reaction 2 TaBr5(g) + 13/3 [Al(CH3)2Cl]2(g) → Ta2Al(s) + 13/3 Al(CH3)Cl2(g) + 10/3 AlBr3(g) + 13 CH3(g)
functional: ωB97M(2) with measured sublimation enthalpies and rev-vdW-DF2's formation energy of the solid
remark: the same calculation in ωB97M-V missed its lab check
298 K reaction enthalpy: 25.66 eV